Computed values

- NiInPaS<sub>3</sub> (Cmcm, orthorhombic): DFT (r2SCAN) shortest Ni–S distance 2.25 angstrom, shortest Pa–S distance 2.65 angstrom, shortest In–S distance 3.21 angstrom
- ScAgAuIn (F-43m): DFT (r2SCAN) shortest Ag–In distance 2.91 angstrom, shortest Sc–Ag distance 2.91 angstrom, shortest Sc–Au distance 2.91 angstrom